Calculated properties

Ta3W2Mo2 in Fmmm by HISS → density of states within about 0.4 eV of the Fermi level 0.529 states/eV per atom